DFT results

PbCd₃Se₃Te (space group Pmm2), Te-site As (As_Te), 1 in 4
functional: GGA-PBEsol
calculated maximum bandgap in the neighbourhood of the Fermi energy: 1.242 eV
calculated energy of the lowest unoccupied state relative to the highest occupied state: 0.000 eV

SrAuIn(010) slab (space group Pnma), 4.7 Å film
functional: r²SCAN
vacuum work function: 2.93 eV